DFT results

Crystal, System, Theory, Remark, Polar displacement of the metals along the metal-oxygen chain axis at s = 0.11 Å [Å], Polar displacement of the metals along the metal-oxygen chain axis at s = 0.18 Å [Å], Polar displacement of the metals along the metal-oxygen chain axis at s = 0.27 Å [Å], Polar displacement of the metals along the metal-oxygen chain axis at s = 0.41 Å [Å], Polar displacement of the metals along the metal-oxygen chain axis at s = 0.51 Å [Å]
monolayer of NbOBr2 isostructural with NbOI2, "at +4% strain along the metal-oxygen chain axis with the other axis held, uniform polarization reversal at fixed lattice, s is the path length over all atoms", r²SCAN+rVV10, not checked against measurements, 0.22, 0.18, 0.12, 0.02, 0.00